First-principles data

compound  space group  functional  formation energy [eV per atom]
RbKNaSb  P63mc  DFT-HSE06  -0.48
In1 Sc2 Se1  R3m, rhombohedral  DFT-PBEsol  -1.01